Relaxed structures from a DFT study of Mn on Al's site at the As core of the 30° Shockley partial in AlAs (F-43m)

They can include metastable forms and reference structures, such as a clean host or a free molecule. Learned potentials proposed many of the starting structures, and made any amorphous part.

The defect in the dipole's cell (Al287As288Mn, net moment 6 μB), relaxed in r2SCAN:
576
Lattice="21.4726 -19.6914 0.9582 20.3661 19.6914 -0.876 0 0 16.0645" pbc="T T T"
As 12.513 9.426 -0.381
Al 14.85 10.231 -0.259
Al 28.768 10.242 -0.311
As 17.214 6.139 -0.207
As 24.182 6.133 -0.173
Al 19.535 6.949 -0.174
Al 26.491 6.953 -0.227
As 19.512 9.409 -0.189
As 26.464 9.406 -0.233
Al 21.832 10.224 -0.182
As 14.877 12.698 -0.236
Al 17.212 13.509 -0.16
Al 24.15 13.502 -0.177
As 21.94 2.855 -0.09
Al 24.246 3.678 -0.113
As 21.835 12.682 -0.148
As 17.276 15.971 -0.074
As 24.175 15.959 -0.102
Al 15.216 0.395 0.027
Al 22.062 0.399 0.036
Al 19.612 16.805 -0.048
As 12.996 -0.463 0.122
As 17.587 -3.689 0.206
Al 26.906 -2.865 0.231
Al 13.018 -2.894 0.282
As 29.34 -6.95 0.383
As 31.69 -3.6 0.377
Al 10.746 -6.292 0.47
Al 31.669 -6.091 0.475
As 10.783 -3.888 0.479
As 8.404 -7.012 0.596
Al 6.11 -2.894 0.714
Al 34.046 -2.836 0.815
As 6.142 -0.424 0.842
Al 3.91 0.445 0.949
As 41.273 -0.422 1.055
Al 38.976 0.414 1.113
As 34.226 -0.383 1.2
As 4.236 2.888 1.201
Al 6.605 3.678 1.271
As 6.656 6.144 1.369
Al 34.56 3.764 1.471
As 34.588 6.206 1.509
Al 9.002 6.938 1.549
As 11.401 2.89 1.601
Al 11.346 10.262 1.606
As 32.249 3.029 1.65
As 13.711 6.149 1.701
Al 29.95 7.013 1.659
As 29.939 9.455 1.677
As 9.631 -0.592 1.778
Al 13.718 3.68 1.762
Al 27.709 3.692 1.836
As 20.702 6.131 1.843
As 27.659 6.148 1.774
Al 23.017 6.947 1.835
Al 16.035 6.958 1.786
As 16.024 9.421 1.761
As 22.99 9.404 1.822
Al 18.35 10.23 1.817
Al 25.303 10.22 1.784
As 25.298 12.673 1.814
As 18.449 2.858 1.891
As 25.414 2.86 1.9
Al 20.763 3.673 1.906
As 18.366 12.692 1.851
Al 20.69 13.51 1.869
Al 23.065 16.805 1.932
As 23.255 -0.422 2.045
As 30.103 -0.426 1.97
Al 25.555 0.405 2.016
As 20.743 15.971 1.953
As 16.292 -0.414 2.107
Al 18.591 0.403 2.06
Mn 11.86 0.477 2.138
As 18.761 -16.817 2.199
Al 21.08 -15.986 2.163
As 21.145 -13.526 2.243
As 21.079 -3.691 2.185
Al 16.426 -2.866 2.216
Al 23.393 -2.877 2.188
Al 32.245 0.672 2.23
Al 16.534 -12.684 2.305
Al 23.471 -12.708 2.252
As 16.534 -10.233 2.332
As 23.493 -10.246 2.282
Al 18.847 -9.418 2.286
Al 25.821 -9.433 2.325
As 18.823 -6.963 2.271
As 25.813 -6.97 2.298
Al 21.138 -6.147 2.253
As 14.132 -3.702 2.318
As 28.1 -3.686 2.278
Al 30.426 -2.848 2.321
Al 14.18 -6.153 2.354
Al 28.14 -6.149 2.368
Al 9.562 -2.976 2.395
As 30.493 -10.272 2.466
Al 11.895 -9.443 2.465
As 11.881 -7.001 2.5
As 32.839 -6.946 2.513
Al 7.24 -6.203 2.615
Al 35.184 -6.165 2.721
As 7.258 -3.759 2.671
Al 7.527 0.387 2.718
As 35.242 -3.7 2.805
Al 37.598 -2.891 2.901
As 2.841 -0.422 2.969
Al 0.552 0.419 3.025
As 37.822 -0.434 3.103
Al 35.536 0.389 3.186
As 7.819 2.811 3.259
As 35.675 2.863 3.435
Al 33.434 7.005 3.538
Al 10.196 3.594 3.564
As 10.174 6.087 3.592
As 12.512 9.418 3.638
Al 31.124 3.838 3.68
As 31.102 6.263 3.664
Al 12.506 6.936 3.685
Al 28.778 10.247 3.702
As 14.92 2.843 3.812
As 28.877 2.868 3.835
As 17.205 6.127 3.808
As 24.188 6.136 3.841
Al 19.528 6.944 3.844
Al 26.495 6.962 3.786
As 19.512 9.406 3.827
As 26.47 9.416 3.782
Al 14.846 10.231 3.759
Al 21.833 10.226 3.834
As 14.869 12.7 3.784
Al 24.165 13.511 3.838
As 21.943 2.857 3.922
Al 17.248 3.663 3.875
Al 24.247 3.68 3.9
As 21.846 12.687 3.867
Al 17.204 13.508 3.861
As 24.22 15.974 3.912
Al 22.091 0.402 4.042
Al 28.971 0.398 3.993
As 17.26 15.97 3.953
Al 19.594 16.802 3.973
As 19.796 -0.419 4.059
As 26.684 -0.424 4.058
Al 15.053 0.386 4.096
As 22.223 -16.811 4.165
Al 17.614 -15.987 4.223
Al 24.557 -15.985 4.174
As 17.606 -3.696 4.218
As 24.575 -3.698 4.218
Al 19.909 -2.874 4.185
As 17.672 -13.526 4.297
As 24.629 -13.524 4.263
Al 19.989 -12.703 4.259
Al 26.966 -12.713 4.326
As 20.003 -10.243 4.29
As 26.996 -10.244 4.345
Al 22.324 -9.426 4.286
As 15.354 -6.976 4.345
As 22.307 -6.967 4.268
Al 24.63 -6.156 4.293
Al 17.661 -6.149 4.281
Al 12.973 -2.894 4.344
Al 26.894 -2.873 4.253
As 12.766 -0.484 4.273
As 13.07 -10.25 4.442
Al 15.377 -9.424 4.352
As 29.342 -6.947 4.4
As 31.703 -3.599 4.39
Al 29.33 -9.426 4.45
Al 10.688 -6.138 4.491
Al 31.673 -6.093 4.49
As 10.646 -3.658 4.499
As 8.395 -6.996 4.61
Al 6.181 -2.898 4.721
Al 34.077 -2.867 4.813
As 6.438 -0.433 4.81
Al 4.104 0.411 4.938
Al 32.252 0.672 4.964
As 41.213 -0.425 5.087
As 34.397 -0.439 5.21
Al 38.924 0.416 5.153
As 4.269 2.87 5.208
Al 6.624 3.669 5.258
As 6.663 6.138 5.374
Al 34.577 3.763 5.465
As 34.593 6.205 5.527
Al 9.003 6.94 5.559
Al 11.346 10.262 5.622
As 11.393 2.771 5.684
As 32.28 3.007 5.651
As 13.69 6.114 5.721
Al 29.945 7.02 5.692
As 29.936 9.459 5.699
Al 13.729 3.641 5.794
Al 27.702 3.696 5.828
As 27.655 6.152 5.789
Al 16.022 6.938 5.8
Al 23.019 6.947 5.848
As 16.016 9.404 5.775
As 22.99 9.404 5.838
Al 18.345 10.221 5.831
Al 25.304 10.217 5.8
As 25.295 12.671 5.836
As 18.455 2.859 5.9
As 25.408 2.861 5.914
Al 20.768 3.675 5.918
As 20.705 6.132 5.857
As 18.366 12.683 5.863
Al 20.691 13.507 5.881
Al 23.069 16.809 5.933
As 30.262 -0.372 5.984
Al 18.626 0.405 6.047
As 20.747 15.969 5.96
As 16.339 -0.425 6.064
As 23.237 -0.424 6.075
Al 25.53 0.406 6.051
As 18.749 -16.815 6.218
Al 21.071 -15.984 6.182
As 21.077 -3.693 6.207
Al 16.441 -2.878 6.219
Al 23.391 -2.878 6.207
As 21.141 -13.524 6.26
Al 16.537 -12.683 6.32
Al 23.466 -12.7 6.268
As 23.493 -10.239 6.297
Al 18.848 -9.418 6.305
Al 25.823 -9.427 6.342
As 18.822 -6.963 6.292
As 25.82 -6.962 6.314
Al 21.138 -6.149 6.272
As 14.155 -3.742 6.316
As 28.12 -3.669 6.29
Al 30.448 -2.813 6.328
Al 11.694 0.37 6.295
As 16.534 -10.232 6.354
Al 11.894 -9.45 6.449
As 11.883 -7.009 6.445
Al 14.193 -6.185 6.365
Al 28.148 -6.137 6.384
As 30.494 -10.271 6.482
As 32.837 -6.946 6.531
Al 7.239 -6.214 6.642
Al 9.548 -3.01 6.632
Al 35.179 -6.16 6.746
As 7.238 -3.77 6.724
As 35.227 -3.691 6.844
Al 37.582 -2.88 6.927
As 2.871 -0.415 6.913
Al 0.576 0.42 6.994
Al 7.38 0.432 6.953
As 37.754 -0.418 7.153
As 9.555 -0.605 7.267
Al 35.462 0.451 7.269
As 7.782 2.856 7.295
As 35.664 2.901 7.463
Al 10.174 3.6 7.616
As 10.172 6.084 7.601
Al 33.428 7.01 7.553
Al 31.113 3.763 7.674
As 31.114 6.209 7.672
Al 12.506 6.935 7.703
As 12.511 9.416 7.652
Al 28.768 10.24 7.721
As 14.962 2.853 7.837
As 28.851 2.89 7.843
As 17.213 6.138 7.823
Al 26.491 6.953 7.805
As 19.512 9.408 7.843
As 26.464 9.406 7.8
Al 14.848 10.225 7.772
Al 21.832 10.223 7.85
As 14.876 12.693 7.796
Al 29.032 0.448 7.948
As 21.941 2.855 7.94
Al 17.278 3.68 7.89
Al 24.247 3.678 7.918
As 24.182 6.134 7.859
Al 19.535 6.949 7.858
As 21.835 12.682 7.884
Al 17.21 13.507 7.872
Al 24.15 13.5 7.855
As 24.174 15.958 7.93
As 17.275 15.969 7.959
Al 19.611 16.804 7.984
As 19.767 -0.418 8.087
As 26.738 -0.411 8.052
Al 15.244 0.409 8.077
Al 22.069 0.4 8.069
As 22.231 -16.812 8.172
Al 17.615 -15.983 8.246
Al 24.566 -15.987 8.177
As 17.596 -3.693 8.241
As 24.585 -3.691 8.231
Al 19.903 -2.873 8.204
As 13.002 -0.466 8.202
As 17.673 -13.524 8.315
As 24.63 -13.526 8.27
Al 19.99 -12.702 8.277
Al 26.968 -12.722 8.334
As 20.007 -10.243 8.307
Al 22.327 -9.425 8.303
As 22.313 -6.966 8.284
Al 24.635 -6.15 8.307
Al 17.654 -6.149 8.301
Al 13.024 -2.927 8.329
Al 26.905 -2.864 8.262
As 26.996 -10.252 8.359
Al 15.369 -9.428 8.374
As 15.345 -6.978 8.374
As 29.339 -6.95 8.417
As 31.689 -3.601 8.409
As 13.05 -10.231 8.458
Al 29.328 -9.43 8.466
Al 10.748 -6.305 8.501
Al 31.668 -6.092 8.507
As 10.782 -3.896 8.509
As 8.404 -7.013 8.627
Al 6.11 -2.9 8.743
Al 34.046 -2.836 8.848
As 6.154 -0.427 8.878
Al 3.916 0.442 8.983
As 41.272 -0.422 9.086
Al 38.975 0.414 9.145
As 34.224 -0.383 9.233
As 4.238 2.886 9.233
Al 6.603 3.682 9.298
As 6.654 6.146 9.401
Al 34.559 3.763 9.503
As 34.588 6.205 9.542
Al 9.002 6.93 9.579
Al 11.345 10.258 9.638
As 11.437 2.817 9.689
As 32.248 3.029 9.682
As 13.703 6.135 9.736
Al 29.95 7.013 9.691
As 29.94 9.455 9.71
As 9.599 -0.615 9.797
Al 13.761 3.671 9.81
As 27.66 6.149 9.806
Al 16.034 6.95 9.818
As 16.02 9.413 9.794
Al 18.348 10.226 9.849
Al 25.306 10.222 9.816
As 25.3 12.676 9.847
As 18.455 2.86 9.923
As 25.415 2.861 9.931
Al 20.77 3.675 9.938
Al 27.71 3.693 9.868
As 20.704 6.133 9.875
Al 23.019 6.949 9.867
As 22.992 9.406 9.855
As 18.364 12.689 9.883
Al 20.689 13.508 9.902
As 30.101 -0.426 10.001
Al 25.559 0.406 10.048
As 20.741 15.97 9.985
Al 23.063 16.804 9.965
As 16.313 -0.416 10.142
As 23.261 -0.422 10.078
Al 11.79 0.403 10.11
Al 18.612 0.407 10.093
As 18.76 -16.817 10.231
Al 21.079 -15.986 10.194
As 21.084 -3.693 10.218
Al 16.441 -2.872 10.25
Al 23.398 -2.877 10.221
As 21.144 -13.526 10.275
Al 16.535 -12.688 10.338
Al 23.469 -12.707 10.283
As 23.491 -10.246 10.313
Al 18.849 -9.421 10.318
As 18.827 -6.966 10.304
As 25.812 -6.969 10.33
Al 21.142 -6.149 10.285
As 28.099 -3.684 10.309
Al 32.243 0.671 10.265
As 16.536 -10.239 10.367
Al 25.819 -9.432 10.356
Al 14.185 -6.166 10.391
Al 28.138 -6.146 10.399
As 14.145 -3.71 10.357
Al 9.571 -3.015 10.437
Al 30.425 -2.847 10.353
As 30.494 -10.279 10.497
Al 11.896 -9.447 10.498
As 11.883 -7.003 10.533
As 32.839 -6.949 10.545
Al 7.243 -6.203 10.648
As 7.257 -3.754 10.703
Al 35.183 -6.167 10.753
As 35.241 -3.701 10.837
Al 7.502 0.413 10.77
Al 37.597 -2.891 10.933
As 2.84 -0.422 10.999
As 37.82 -0.434 11.134
Al 0.55 0.419 11.055
Al 35.534 0.388 11.218
As 7.819 2.826 11.294
As 35.674 2.862 11.468
Al 10.195 3.587 11.638
As 10.178 6.077 11.616
Al 33.434 7.004 11.571
Al 31.125 3.838 11.712
As 31.103 6.263 11.697
Al 12.509 6.935 11.723
As 12.511 9.415 11.67
Al 28.78 10.25 11.734
As 17.208 6.132 11.842
Al 26.497 6.964 11.819
As 26.471 9.418 11.814
Al 14.846 10.229 11.791
As 14.868 12.699 11.816
As 14.94 2.854 11.861
As 28.878 2.869 11.867
Al 17.269 3.67 11.913
Al 24.25 3.681 11.933
As 24.19 6.138 11.873
Al 19.532 6.947 11.876
As 19.513 9.408 11.859
Al 21.834 10.227 11.866
As 21.847 12.689 11.899
Al 17.203 13.507 11.893
Al 24.165 13.512 11.871
As 24.22 15.976 11.944
Al 28.973 0.398 12.025
As 21.947 2.858 11.956
As 17.259 15.969 11.985
Al 19.593 16.802 12.005
As 19.808 -0.42 12.091
As 26.685 -0.423 12.092
Al 15.08 0.403 12.116
Al 22.1 0.404 12.075
As 22.222 -16.811 12.196
Al 24.555 -15.984 12.206
Al 19.916 -2.875 12.217
As 12.743 -0.423 12.239
Al 17.614 -15.988 12.256
As 17.672 -13.528 12.331
As 24.626 -13.523 12.293
Al 19.989 -12.704 12.292
As 20.004 -10.244 12.324
Al 22.324 -9.427 12.319
As 22.308 -6.968 12.302
Al 17.665 -6.152 12.314
Al 24.631 -6.156 12.325
As 17.613 -3.699 12.252
As 24.576 -3.697 12.251
Al 12.961 -2.877 12.349
Al 26.895 -2.872 12.286
Al 26.961 -12.71 12.357
As 26.994 -10.242 12.375
Al 15.38 -9.429 12.385
As 15.36 -6.981 12.379
As 29.341 -6.943 12.429
As 31.703 -3.598 12.421
As 13.071 -10.25 12.475
Al 29.328 -9.422 12.476
Al 10.693 -6.141 12.527
Al 31.673 -6.091 12.52
As 10.648 -3.656 12.543
As 8.397 -6.992 12.643
Al 6.179 -2.895 12.758
Al 34.077 -2.866 12.845
As 6.433 -0.429 12.849
Al 4.096 0.413 12.971
Al 32.253 0.672 12.993
As 41.211 -0.425 13.117
As 34.398 -0.439 13.244
Al 38.922 0.416 13.184
As 4.264 2.872 13.239
Al 6.616 3.676 13.302
As 6.661 6.144 13.402
Al 34.577 3.763 13.497
As 34.594 6.206 13.559
Al 8.999 6.953 13.579
As 11.388 2.788 13.734
As 32.28 3.006 13.684
Al 29.946 7.021 13.724
As 29.937 9.46 13.732
Al 11.346 10.266 13.652
Al 13.731 3.646 13.842
As 13.691 6.118 13.758
As 27.656 6.152 13.821
Al 16.024 6.94 13.836
As 16.017 9.406 13.808
Al 25.304 10.218 13.833
As 18.46 2.861 13.938
As 25.409 2.861 13.947
Al 27.703 3.697 13.861
As 20.707 6.133 13.89
Al 23.021 6.948 13.881
As 22.991 9.404 13.87
Al 18.346 10.222 13.864
As 18.367 12.684 13.895
As 25.295 12.671 13.868
Al 20.691 13.508 13.914
As 30.263 -0.371 14.017
Al 20.772 3.676 13.953
As 20.747 15.969 13.991
Al 23.068 16.809 13.967
As 16.341 -0.422 14.083
As 23.239 -0.424 14.111
Al 18.627 0.407 14.07
Al 25.532 0.406 14.085
Al 21.07 -15.983 14.214
As 21.078 -3.693 14.242
Al 16.436 -2.876 14.245
Al 23.391 -2.878 14.241
As 18.748 -16.815 14.251
As 21.141 -13.524 14.293
Al 23.466 -12.7 14.301
As 23.493 -10.239 14.33
Al 18.848 -9.418 14.338
As 18.823 -6.963 14.327
As 25.82 -6.961 14.347
Al 21.138 -6.149 14.305
As 14.144 -3.724 14.327
As 28.121 -3.669 14.323
Al 11.664 0.384 14.337
Al 16.537 -12.683 14.354
As 16.535 -10.232 14.388
Al 25.823 -9.426 14.375
Al 14.19 -6.171 14.385
Al 28.149 -6.137 14.416
Al 30.448 -2.812 14.36
As 30.492 -10.261 14.504
Al 11.894 -9.448 14.482
As 11.884 -7.006 14.481
As 32.837 -6.943 14.562
Al 7.238 -6.212 14.676
Al 9.54 -2.998 14.678
Al 35.18 -6.159 14.777
As 7.234 -3.77 14.758
As 35.227 -3.691 14.875
As 2.864 -0.415 14.944
Al 37.582 -2.88 14.959
Al 0.571 0.421 15.024
Al 7.381 0.439 14.992
As 37.756 -0.417 15.186
As 9.54 -0.605 15.306
Al 35.464 0.451 15.301
As 7.782 2.867 15.326
As 35.665 2.901 15.496
As 10.162 6.128 15.616
Al 33.428 7.012 15.585
Al 10.167 3.655 15.656
Al 31.113 3.763 15.706
As 31.114 6.21 15.704
Al 12.505 6.947 15.738
As 14.957 2.85 15.874
As 28.851 2.89 15.875
Al 17.269 3.68 15.925
Al 29.033 0.448 15.981
As 19.757 -0.416 16.118
As 26.739 -0.411 16.086
As 22.229 -16.811 16.204
Al 24.564 -15.985 16.212
Al 19.895 -2.871 16.234
Al 17.615 -15.982 16.278
As 17.674 -13.523 16.348
As 24.631 -13.524 16.302
Al 19.99 -12.701 16.311
As 20.007 -10.242 16.34
Al 22.328 -9.425 16.337
As 22.313 -6.965 16.318
Al 24.636 -6.151 16.34
Al 17.65 -6.144 16.332
As 24.585 -3.691 16.265
Al 26.97 -12.722 16.369
As 26.997 -10.251 16.391
Al 15.366 -9.419 16.403
As 15.339 -6.967 16.399
As 13.05 -10.229 16.491
Al 29.33 -9.429 16.496
